Simulation summary

| crystal | space group | method | result |
|---|---|---|---|
| Rb₆OsF₁₂ | R-3 | r²SCAN | V_zz at the Os nucleus 1.47 ×10²¹ V/m²; η_Q(Os) 0.00 |
| Tl₂Au₂UTe₄ | C2/m | r2SCAN+rVV10 | V_zz at the Au nucleus 6.06 ×10²¹ V/m²; η_Q(Au) 0.16; magnitude of the Au quadrupole coupling constant 80.2 MHz; highest pure quadrupole resonance frequency of gold 40.3 MHz |
| La2PtGa7 | P4mm | r²SCAN | V_zz at the Pt nucleus -0.92 ×10²¹ V/m²; η_Q(Pt) 0.00 |
| Ti₅TaIr₂ | P-4m2 | r²SCAN | V_zz at the Ir nucleus -4.52 ×10²¹ V/m²; η_Q(Ir) 0.25 |
| BaOs₂Si₂ | Fddd | r²SCAN | V_zz at the Os nucleus 27.8 ×10²¹ V/m²; η_Q(Os) 0.40 |
| Y2Ir2Si2C | C2/m | r²SCAN | V_zz at the Ir nucleus -9.39 ×10²¹ V/m²; η_Q(Ir) 0.76; magnitude of the Ir quadrupole coupling constant 185 MHz; highest pure quadrupole resonance frequency of iridium 101 MHz |
| Au₃TiTe₄ | P-43m | r2SCAN+rVV10 | V_zz at the Au nucleus -8.69 ×10²¹ V/m²; η_Q(Au) 0.00; magnitude of the Au quadrupole coupling constant 115 MHz; highest pure quadrupole resonance frequency of gold 57.5 MHz |
| CaAuScSe₃ | P2₁/m | r²SCAN | V_zz at the Au nucleus 19.6 ×10²¹ V/m²; η_Q(Au) 0.14 |
| ordered Hg₀.₂₅Zn₀.₇₅Te | Pmn2₁ | r2SCAN+rVV10 | V_zz at the Hg nucleus -2.14 ×10²¹ V/m²; η_Q(Hg) 0.16; magnitude of the Hg quadrupole coupling constant 20.0 MHz; highest pure quadrupole resonance frequency of mercury 10.1 MHz |
| Ti₆IrSe₂ | P-62m | r²SCAN | V_zz at the Ir nucleus 36.8 ×10²¹ V/m²; η_Q(Ir) 0.00; magnitude of the Ir quadrupole coupling constant 726 MHz; highest pure quadrupole resonance frequency of iridium 363 MHz |
| Cs₃HgMn₂Br₉ | R3m | r2SCAN+U+rVV10 | V_zz at the Hg nucleus -1.78 ×10²¹ V/m²; η_Q(Hg) 0.06; magnitude of the Hg quadrupole coupling constant 16.6 MHz; highest pure quadrupole resonance frequency of mercury 8.33 MHz |
| NbRhIrZn | I-4m2 | r²SCAN | V_zz at the Ir nucleus 7.51 ×10²¹ V/m²; η_Q(Ir) 0.00; magnitude of the Ir quadrupole coupling constant 148 MHz; highest pure quadrupole resonance frequency of iridium 74.0 MHz |